Calculated properties

Calculations on a two-dimensional crystal of PbSeO₃ with r2SCAN+SOC yield an effective mass of electrons of 1.98 m0.